First-principles data

formula & space group & method & result \\
\hline
ullmannite-type PdSbS & P213 & PBEsol & bulk resistivity at room temperature 54 uOhm cm \\
K4ZnAs2 & R-3m & HSE06 & theoretical E$_{gap}$ 1.4 eV \\